{"compound": "Ta4N5", "space_group": "I4/m", "system": "Sn on N's site, the lowest of the inequivalent sites, rich limits set by the pure elements or spontaneous vacancies, ignoring other compounds", "method": "optB86b-vdW on r2SCAN geometries", "remark": "not checked against measurements", "solution energy (Ta-rich, Sn from bulk Sn) [eV]": 4.73, "solution energy (N-rich, Sn from bulk Sn) [eV]": 6.78}
{"compound": "tantalum(III) nitride (TaN)", "space_group": "P-6m2", "system": "Bi substituting for N, rich limits from the elemental reference phases or the onset of spontaneous vacancy formation, neglecting secondary compound phases", "method": "RPBE on r2SCAN geometries", "remark": "not checked against measurements", "solution energy (Ta-rich, Bi from bulk Bi) [eV]": 11.00, "solution energy (N-rich, Bi from bulk Bi) [eV]": 12.89}
{"compound": "PtAl2", "space_group": "Fm-3m", "system": "La on Pt's site, rich limits set by the pure elements or spontaneous vacancies, ignoring other compounds", "method": "PBEsol on r2SCAN geometries", "remark": "not checked against measurements", "solution energy (Pt-rich, La from bulk La) [eV]": 3.45, "solution energy (Al-rich, La from bulk La) [eV]": 0.85}
{"compound": "zirconium(III) nitride (ZrN)", "space_group": "Fm-3m", "system": "Pd substituting for N", "method": "optB86b-vdW on r2SCAN geometries", "remark": "not checked against measurements", "solution energy (against bulk Pd and N2) [eV]": 6.03}
{"compound": "Ti3SiC2", "space_group": "P63/mmc", "system": "Ag on C's site", "method": "PBEsol on r2SCAN geometries", "remark": "not checked against measurements", "solution energy (against bulk Ag and diamond) [eV]": 6.34}
{"compound": "titanium monosilicide (TiSi)", "space_group": "Pnma", "system": "Os substituting for Si, rich limits from the elemental reference phases or the onset of spontaneous vacancy formation, neglecting secondary compound phases", "method": "PBEsol on r2SCAN geometries", "remark": "not checked against measurements", "solution energy (Ti-rich, Os from bulk Os) [eV]": 0.32, "solution energy (Si-rich, Os from bulk Os) [eV]": 2.03}
{"compound": "trimolybdenum silicide (Mo3Si)", "space_group": "Pm-3n", "system": "Nb substituting for Si, rich limits from the elemental reference phases or the onset of spontaneous vacancy formation, neglecting secondary compound phases", "method": "optB86b-vdW on r2SCAN geometries", "remark": "not checked against measurements", "solution energy (Mo-rich, Nb from bulk Nb) [eV]": 0.91, "solution energy (Si-rich, Nb from bulk Nb) [eV]": 2.13}
{"compound": "iridium(IV) oxide (IrO2)", "space_group": "P4_2/mnm", "system": "Na interstitial", "method": "RPBE on r2SCAN geometries", "remark": "not checked against measurements", "solution energy (against bulk Na) [eV]": 1.60}
{"compound": "CoSi2", "space_group": "Fm-3m", "system": "Bi on Si's site", "method": "optB86b-vdW on r2SCAN geometries", "remark": "not checked against measurements", "solution energy (against bulk Bi and bulk Si) [eV]": 3.20}
{"compound": "dititanium nitride (Ti2N)", "space_group": "P4_2/mnm", "system": "Ga interstitial", "method": "r²SCAN", "remark": "not checked against measurements", "solution energy (against bulk Ga) [eV]": 3.94}
{"compound": "Ta atom dissolved interstitially in amorphous Ir45Ta55", "system": "relaxed from the largest voids, site-averaged", "method": "r²SCAN", "remark": "not checked against measurements; a learned potential made the glass", "solution energy (against bulk Ta) [eV]": 0.51}
{"compound": "hafnium(IV) carbide (HfC)", "space_group": "Fm-3m", "system": "Nb interstitial", "method": "optB86b-vdW on r2SCAN geometries", "remark": "not checked against measurements", "solution energy (against bulk Nb) [eV]": 9.82}